| Formula | System | Functional | Remark | Shortest bond from adsorbate H to surface Ir [Å] |
|---|---|---|---|---|
| H adatom on Ir(111) precovered with 3.9 C atoms per nm² | 1.03 nm² surface supercell | rev-vdW-DF2 | the layer rearranges into a lower form than its reference; the search may have missed a lower arrangement of the layer | 1.60 |